With PBEsol on rescaled r2SCAN geometries, we obtain for an additional N atom in a-Ru37Ta37N26 (in one cell, at the most stable site, with nearby atoms Ta 2.05, Ta 2.05, Ta 2.09, Ru 2.17 Å away, without zero-point energy) (remark: not checked against measurements; a learned potential made the glass) a solution energy at the most stable site (per atom, from N2 gas) of -1.54 eV.
With RPBE on rescaled r2SCAN geometries, we obtain for an extra S atom in amorphous Ta36Si14N50 (mean over cells, without zero-point energy) (remark: not checked against measurements; a most stable site has a host atom moved to another place, and a lower one may have been missed; a cell of the glass isn't fully settled; a learned potential made the glass) a solution energy at the most stable site (per atom, from triplet S2 gas) of -1.32 eV.
Calculations on an additional N atom in a-W64B20N16 (in one cell, at the most stable site, with nearby atoms W 2.04, W 2.08, W 2.08, W 2.26, W 2.32 Å away, without zero-point energy) with PBEsol on rescaled r2SCAN geometries (remark: not checked against measurements; a site's energy may be too low, if the glass itself settled; a most stable site has a host atom moved to another place, and a lower one may have been missed; a learned potential made the glass) yield a solution energy at the most stable site (per atom, from N2 gas) of -1.98 eV.
With RPBE on rescaled r2SCAN geometries, we obtain for an additional He atom in a-W2N (in one cell, at the most stable site, with nearby atoms N 2.17, N 2.31, N 2.31, N 2.42, W 2.69, W 2.87, W 2.93, W 2.96, W 3.02, W 3.05, W 3.06, W 3.11 Å away, without zero-point energy) (remark: not checked against measurements; a learned potential made the glass) a solution energy at the most stable site (per atom, from He gas) of 1.03 eV.
With PBEsol on rescaled r2SCAN geometries, we obtain for an additional Ar atom in a-TiSi (in one cell, at the most stable site, with nearby atoms Ti 2.50, Ti 2.67, Si 3.13 Å away, without zero-point energy) (remark: not checked against measurements; a site's energy may be too low, if the glass itself settled; a most stable site has a host atom moved to another place, and a lower one may have been missed; a learned potential made the glass) a solution energy at the most stable site (per atom, from Ar gas) of 4.66 eV.
With PBEsol on rescaled r2SCAN geometries, we obtain for an additional Cl atom in a-Ta75Si25 (mean over cells, without zero-point energy) (remark: not checked against measurements; a most stable site has a host atom moved to another place, and a lower one may have been missed; the glass itself settled at a site, which makes this unsure; a learned potential made the glass) a solution energy at the most stable site (per atom, from Cl2 gas) of 0.46 eV.
Calculations on an extra O atom in amorphous Ti42Si8N50 (in one cell, at the most stable site, with nearby atoms Si 1.67, Ti 2.08, Ti 2.23 Å away, without zero-point energy) with DFT (r2SCAN) (remark: not checked against measurements; the glass itself settled at a site, which makes this unsure; a most stable site has a host atom moved to another place, and a lower one may have been missed; a learned potential made the glass) yield a solution energy at the most stable site (per atom, from triplet O2 gas) of -5.23 eV.
With RPBE on rescaled r2SCAN geometries, we obtain for an additional H atom in a-TaC (mean over cells, without zero-point energy) (remark: not checked against measurements; the glass itself settled at a site, which makes this unsure; a learned potential made the glass) a solution energy at the most stable site (per atom, from H2 gas) of -0.23 eV.